[hybrid DFT (HSE06)] TaZn8 [I4/mmm], (110) surface, 11.6 Å film: calculated electronic band gap = 0.00 eV